Simulation summary

According to GW (G0W0 from r2SCAN), cesium hydrosulfide in I4/m has a calculated smallest valence-to-conduction band separation at the same k-point of 5.94 eV, a QP weight at the VBM of 0.78, a renormalisation factor Z at the conduction-band minimum of 0.84, a calculated band gap with SOC of 5.94 eV and a calculated minimum direct band gap with spin-orbit coupling of 5.94 eV.

At the DFT-HSE06 level, Na3LaU2N6 in C2/m shows a calculated smallest valence-to-conduction band separation at the same k-point of 2.33 eV, a calculated band gap with SOC of 1.99 eV and a calculated minimum direct band gap with spin-orbit coupling of 2.10 eV.

At the DFT-HSE06 level, SiH in P-3m1 shows a calculated smallest valence-to-conduction band separation at the same k-point of 2.91 eV and a calculated band gap with SOC of 2.73 eV.

According to DFT-HSE06, C4H4B2N20 in P-1 has a calculated smallest valence-to-conduction band separation at the same k-point of 2.96 eV and a calculated band gap with SOC of 2.92 eV.